With PBE, we obtain for LaNiAuTl4 (Pnma, #62) a ΔEf of -0.17 eV/atom.